Calculations on dissociative electron ionisation of an isolated NbO(NH2)2 molecule into NbO(NH2)⁺, neutral NH2 and 2 outgoing electrons with ωB97M-V//ωB97X-D3(BJ) (remark: not checked against measurements) yield an Eth (thermochemical, 0 K) of 11.37 eV.

With CCSD(T)//ωB97X-D3(BJ), we obtain for HfS⁺ formation from gas-phase HfS2 (e⁻ + HfS2 → HfS⁺ + S + 2e⁻) (remark: not checked against measurements) an Eth (thermochemical, 0 K) of 12.04 eV.

With ωB97M-V//ωB97X-D3(BJ), we obtain for the gas-phase dissociative ionization e⁻ + Ti(SiMe3)Cl3 → Ti(SiMe3)Cl2⁺ (rearranged) + Cl + 2 e⁻ (remark: not checked against measurements; a ground state's spin is unsure) an Eth (thermochemical, 0 K) of 10.94 eV.

Calculations on the gas-phase dissociative ionization e⁻ + Al(MeCp)Me2 → Al(MeCp)Me + CH3⁺ + 2 e⁻ with ωB97M-V//ωB97X-D3(BJ) (remark: not checked against measurements) yield an Eth (thermochemical, 0 K) of 13.13 eV.

With r2SCAN-D4//ωB97X-D3(BJ), we obtain for the electron-induced heterolytic cleavage FeCl2(CO)2 → FeCl(CO)2⁺ + Cl⁻ in the gas phase (remark: not checked against measurements) an Eth (thermochemical, 0 K) of 7.79 eV.

Calculations on dissociative electron ionisation of an isolated SnF4(OH2) molecule into SnF4⁺, neutral H2O and 2 outgoing electrons with r2SCAN-D4//ωB97X-D3(BJ) (remark: not checked against measurements) yield an Eth (thermochemical, 0 K) of 14.38 eV.

With CCSD(T)//ωB97X-D3(BJ), we obtain for the gas-phase dissociative electron attachment e⁻ + HOCH2CH2OH → HOCHCH2OH⁻ (as loosely held pieces) + H (parent molecule: ethylene glycol) (remark: not checked against measurements) an Eth (thermochemical, 0 K) of 1.30 eV.

Calculations on the gas-phase dissociative electron attachment e⁻ + Ru(Me-amd)2(CO)2 → Ru(Me-amd)(CO)2 + Me-amd⁻ (Me-amd: N,N'-dimethylacetamidinato) with ωB97M-V//ωB97X-D3(BJ) (remark: not checked against measurements) yield an Eth (thermochemical, 0 K) of 1.39 eV.

Calculations on the gas-phase dissociative electron attachment e⁻ + StBu → (CH3)2CS⁻ + CH3 (parent molecule: tert-butanethiyl radical) with B2GP-PLYP-D3(BJ)//ωB97X-D3(BJ) (remark: not checked against measurements) yield an Eth (thermochemical, 0 K) of 1.08 eV.

With r2SCAN-D4//ωB97X-D3(BJ), we obtain for the Si(SiH3)⁻ + H dissociation channel of electron attachment to an isolated SiH3SiH molecule (remark: not checked against measurements) an Eth (thermochemical, 0 K) of 1.11 eV.

Calculations on the gas-phase dissociative electron attachment e⁻ + Si(NEtMe)(OMe)3 → Si(OMe)3⁻ + NEtMe with ωB97M-V//ωB97X-D3(BJ) (remark: not checked against measurements) yield an Eth (thermochemical, 0 K) of 2.90 eV.

With B2GP-PLYP-D3(BJ)//ωB97X-D3(BJ), we obtain for the reaction TaF(OH)(g) + e⁻ → Ta(OH)(g) + F⁻(g) (remark: not checked against measurements; a ground state's spin is unsure; spin-contaminated) an Eth (thermochemical, 0 K) of 3.40 eV.

With CCSD(T)//ωB97X-D3(BJ), we obtain for the reaction RuF4(g) + e⁻ → RuF3(g) + F⁻(g) (remark: not checked against measurements) an Eth (thermochemical, 0 K) of 0.16 eV.

Calculations on the gas-phase ion-pair formation e⁻ + Ru(CO)(NH3) → Ru(NH3)⁻ (as loosely held pieces) + CO⁺ + e⁻ with PBE0-D3(BJ)//ωB97X-D3(BJ) (remark: not checked against measurements) yield an Eth (thermochemical, 0 K) of 16.29 eV.

With B2GP-PLYP-D3(BJ)//ωB97X-D3(BJ), we obtain for the gas-phase dissociative electron attachment e⁻ + GaCl2(OiPr) → GaCl2 + OiPr⁻ (remark: not checked against measurements) an Eth (thermochemical, 0 K) of 2.06 eV.

Calculations on the gas-phase dissociative ionization e⁻ + AlMe(tBu) → Al(tBu)⁺ + CH3 + 2 e⁻ with ωB97M-V//ωB97X-D3(BJ) (remark: not checked against measurements) yield an Eth (thermochemical, 0 K) of 8.72 eV.

Calculations on the gas-phase dissociative ionization e⁻ + Zn(CH2tBu)Cl → ZnCl + CH2tBu⁺ (rearranged) + 2 e⁻ with r2SCAN-D4//ωB97X-D3(BJ) (remark: not checked against measurements) yield an Eth (thermochemical, 0 K) of 9.38 eV.

With B2GP-PLYP-D3(BJ)//ωB97X-D3(BJ), we obtain for the gas-phase dissociative ionization e⁻ + MoCl(CO)2 → Mo(CO)2⁺ + Cl + 2 e⁻ (remark: not checked against measurements; a ground state's spin is unsure) an Eth (thermochemical, 0 K) of 11.29 eV.

With CCSD(T)//ωB97X-D3(BJ), we obtain for the gas-phase dissociative electron attachment e⁻ + PH2Br → PH2 + Br⁻ (remark: not checked against measurements) an Eth (thermochemical, 0 K) of -0.61 eV.

Calculations on the electron-induced heterolytic cleavage RuF(CO)4 → Ru(CO)4⁺ + F⁻ in the gas phase with B2GP-PLYP-D3(BJ)//ωB97X-D3(BJ) (remark: not checked against measurements) yield an Eth (thermochemical, 0 K) of 7.63 eV.

With ωB97M-V//ωB97X-D3(BJ), we obtain for the gas-phase reaction e + ZnBrI → ZnI + Br⁺ + 2e (remark: not checked against measurements) an Eth (thermochemical, 0 K) of 15.44 eV.

Calculations on the gas-phase dissociative electron attachment e⁻ + Zn(SiH3)2 → Zn(SiH3) + SiH3⁻ with PBE0-D3(BJ)//ωB97X-D3(BJ) (remark: not checked against measurements) yield an Eth (thermochemical, 0 K) of 1.43 eV.

Calculations on the gas-phase dissociative ionization e⁻ + AlCl2(NMe3) → AlCl(NMe3) + Cl⁺ + 2 e⁻ with r2SCAN-D4//ωB97X-D3(BJ) (remark: not checked against measurements) yield an Eth (thermochemical, 0 K) of 17.11 eV.

Calculations on the gas-phase dissociative ionization e⁻ + LaMe → La + CH3⁺ + 2 e⁻ with CCSD(T)//ωB97X-D3(BJ) (remark: not checked against measurements; spin-contaminated; an atom's spin-orbit lowering may be too small) yield an Eth (thermochemical, 0 K) of 12.46 eV.